Calculated properties

formula; case; functional; remark; nitrogen 1s ionisation energy referred to the adsorbate-free surface's vacuum level after calibration against a single measured line [eV]; N 1s core-level shift with respect to the substrate line [eV]
amorphous Si3N4 surface with 4.3 NH2 and 4.3 NH groups per nm²; "surface N atom (bonded to 2 H and Si, and to In of the adsorbate; 0.9 Å below the adsorbate-free surface's top heavy atom) beside intact adsorbed InMe3, surface coverage 0.86 nm⁻²"; PBEsol ΔSCF on r2SCAN+rVV10 geometries; "its lab check passed, but had no case like this; one small patch, and a learned potential made the glass; the surface is metastable, as it has a lower form; at best metastable, as a reacted form is lower"; 402.81; 1.64